1. C20H30MnN16O4S2 (space group No. 2): r2SCAN+rVV10 electron DOS mass m_de 17 m₀, CB effective density of states at 300 K 1.7e+21 cm^-3, energy separation to the next conduction band of the same spin 0.02 eV, energy of the opposite-spin conduction band minimum above the CBM 0.00 eV, valence band DOS mass 13 m₀, effective density of states at the valence band edge at 300 K 1.1e+21 cm^-3
2. EuNi9In2 (space group No. 127): DFT (r2SCAN) mean Bader charge on europium atoms 1.34 e, mean Bader charge on nickel atoms -0.24 e, mean Bader charge on indium atoms 0.42 e
3. LaSbS2Br2 (space group No. 14): r2SCAN+rVV10 valence band DOS mass 4.1 m₀, effective density of states at the valence band edge at 300 K 2.1e+20 cm^-3, splitting of the top two valence bands 0.00 eV
4. ScZrAu (space group No. 62): DFT (r2SCAN) volume-normalised absorption cross-section of a small spherical particle in water over 400–700 nm 15 μm²/μm³, volume-normalised absorption cross-section of a small spherical particle in water over 700–1350 nm 4.8 μm²/μm³